Computed values

When BiNi₉O₃Sb₂ (P3̄m1) (+3.6% shear strain between [0001] and [1-100]) is calculated with BEEF-vdW, the density of states within about 0.4 eV of the Fermi level is 0.732 states/eV per atom.
When Hf3NbAl12 (Im-3m) (on the lattice of Ti3NbAl12) is calculated with DFT (PBEsol), the density of states within about 0.4 eV of the Fermi level is 0.472 states/eV per atom.
When C14 Cr₂Ti (-3% biaxial strain in the (0001) plane, other dimensions held) is calculated with DFT (PBEsol), the density of states within about 0.4 eV of the Fermi level is 0.746 states/eV per atom, the energy relative to the unstrained cell is 38.66 meV/atom and the mean in-plane stress, positive in tension is -16.91 GPa.
We ran HSE06 hybrid DFT on F₉NiTi₂ (P3̄m1) and found that its density of states within about 0.4 eV of the Fermi level is 0.135 states/eV per atom, its spin polarisation near the Fermi level is 100 % and its largest spin moment on one atom is 1.819 μB.